Calculated properties

With DD-r2SCANH, we obtain for SrZrTeO6 (P312) a theoretical largest Eg near the Fermi energy of 5.993 eV and a theoretical highest occupied to lowest unoccupied eigenvalue gap of 5.993 eV.
Calculations on Mg4MnPd5 (P4/mmm) with HSE12s (remark: not the ground state) yield a magnetic moment of 0.5 μB/atom.
Calculations on a neutral missing Ta atom (v_Ta) (8-fold site) in Ta4Mn5Al (P4/mmm) (40 atoms per supercell) with r2SCAN+rVV10 yield an electronic DOS in a window of about ±0.4 eV centered on the Fermi energy of 0.598 states/eV per atom, a spin polarization around the Fermi energy of -27.94 %, a net spin magnetization integrated over the cell of 17.74 μ_B and a max. atomic spin moment ms of 2.713 μ_B.
Calculations on a (0001) slab of VRu3 (P6_3/mmc) (t_film = 8.4 Å) with PET-OMat-S (machine-learned potential) yield an E_surf of 2.1 J m-2.
Calculations on a (100) slab of IrGeSe (P2_1) (t_film = 11.2 Å) with DFT (r2SCAN) yield an E_surf of 1.0 J m-2.
Calculations on Sn substituting for In (Sn_In) in Au3In3Sb (R-3) (on 1 of 12 sublattice sites) with SevenNet-0 (machine-learned potential) yield a ΔE_sub of 0.1 eV.
With r2SCAN+D3(BJ), we obtain for a neutral missing In atom (v_In) (site 5 of 6) in In3NPSb (Cm) (36-atom supercell, elemental reference states) a ΔEf of 2.9 eV.
With hybrid DFT (HSE06), we obtain for a (11-20) slab of MoRhCo2 (P3m1) (t_film = 8.0 Å) a magnetic moment of 1.2 μB/atom.
With DFT (r2SCAN), we obtain for a (101) slab of Sc2ZrGa2 (P4/mbm) (t_film = 12.3 Å) (remark: doubtful: the cells may differ in a second way, such as a distortion that only some of them made, so their differences needn't come from the stated change) an E_surf of 1.5 J m-2.
Calculations on Cs2GeBr6 (Fm-3m) with DFT (r2SCAN) (remark: doubtful) yield a harmonic average of the effective mass of holes over crystal directions of 1.371 m_0.
Calculations on a neutral K interstitial in BaSi2 (P4332) (24-atom cell, Si-rich) with LAK (remark: doubtful: it includes the strain energy of another functional's geometry) yield a ΔEf of 5.0 eV.
With DFT (r2SCAN), we obtain for a (110) slab of CaYAuGe (F-43m) (t_film = 10.1 Å) an average nearest-neighbor distance of 2.971 Å, a geometric slab thickness excluding atomic radii of 8.113 Å and a smallest interatomic separation of 2.918 Å.